Calculations on tetragonal CuMnNb₆ (I4/mmm) with r²SCAN yield an average volume per atom of 16.8 A^3/atom.